Computed values

When LuNi4Au (F-43m) (on the lattice of HfNi4Au) is calculated with PBEsol+DMFT, the computed band gap is 0.00 eV.
When LuAgF4 (#123) is calculated with PBE0-1/3, the computed band gap is 6.29 eV.
We ran r2SCAN+rVV10 on BaCoF6 (#166) and found that its computed band gap is 0.83 eV.
When Fe3SnAl2 (#123) (same cell size and shape as Fe3GaAl2) is calculated with PBEsol+DMFT, the computed band gap is 0.00 eV.
When W2Cr3Fe (#38) (same cell size and shape as W2Cr3Mo) is calculated with r²SCAN (remark: doubtful), the computed band gap is 0.00 eV.
We ran PBEsol+SOC on Hf2ZrTa3Mn6 (Cmmm) and found that its computed band gap is 0.00 eV.
We ran r2SCAN0 on InAl2As2Sb (#6) and found that its computed band gap is 1.79 eV.
We ran HSE03 on Rh2Ni3 (#71) ((100) biaxial strain, ε = -1.5%) and found that its computed band gap is 0.00 eV.
When Al2Ga2P3As (Fmm2) is calculated with HSE, the computed band gap is 2.08 eV.
When B2NP (#31) (uniaxial strain ∥ [010]: -0.75%) is calculated with HSE, the computed band gap is 1.43 eV.
When Ga6AlAs7 (#119) is calculated with HISS, the computed band gap is 1.89 eV.
We ran SOGGA on molybdenum mononitride (#189) and found that its computed band gap is 0.00 eV. Experimentally, MoN (phase not stated) has a band gap of 0 eV (a metal, no gap).
When NbIr3 (R-3m) is calculated with MS1, the computed band gap is 0.00 eV.
We ran HSEsol on La6MoO12 (R-3) (at 8 GPa) and found that its computed band gap is 3.62 eV.
We ran r²SCAN on Mg2ZnO3 (#187) and found that its computed band gap is 2.47 eV.
We ran HSE on CuAgIn2S4 (#82) and found that its computed band gap is 1.32 eV.
We ran HSE on Sn2Ge7Si (#44) and found that its computed band gap is 0.40 eV.
When ScCl3 (R-3) is calculated with GW (G₀W₀@HSE06), the computed band gap is 7.05 eV.
When Pt2FePd5 (#139) is calculated with mBEEF, the computed band gap is 0.00 eV.
When Ga2SbBi (#122) (same cell size and shape as Al2SbBi) is calculated with HSE, the computed band gap is 0.00 eV.
When marcasite iron ditelluride (pressure: 1.5 GPa) is calculated with DFT-LDA, the computed band gap is 0.00 eV. Experimentally, FeTe2 (Pnnm) at ambient pressure has a band gap of 0.92 eV (thermal gap).
When NaNO2 (Imm2) (at 5 GPa) is calculated with GGA-PBEsol, the computed band gap is 2.21 eV. When NaNO2 (Imm2) at ambient pressure is measured, the optical gap is 3.14 eV (293 K).
When Sc2GaN3 (#15) (same cell size and shape as Sc2InN3) is calculated with DD-r2SCANH, the computed band gap is 2.15 eV.
When KLiBe2P2 (P-3m1) is calculated with HSE, the computed band gap is 2.13 eV.
We ran HSE on ScRhPt2 (#123) and found that its computed band gap is 0.00 eV.
We ran DSH on tetragonal barium tungsten oxide ((001) biaxial strain, ε = -3%) and found that its computed band gap is 8.14 eV.
We ran DD-PBE0 on Rb2MoOBr5 (I4mm) and found that its computed band gap is 3.61 eV.
When Ba2CuIn (#225) is calculated with HSE, the computed band gap is 0.00 eV.
We ran HSE06+D3(BJ) on tantalum disulphide (#8) and found that its computed band gap is 0.00 eV.
When Cs3RbBr3I (#38) is calculated with GW (G₀W₀@HSE06), the computed band gap is 6.47 eV.
When SmNi2P2 (#69) ((001) biaxial strain, ε = +2%) is calculated with HSE, the computed band gap is 0.00 eV.
When Ba2LaBiO6 (R-3) is calculated with DD-PBE0, the computed band gap is 4.24 eV. In the lab, Ba2LaBiO6 (phase not stated) shows an optical gap of 1.77 eV (powder, square-root (indirect-type) extrapolation, diffuse reflectance).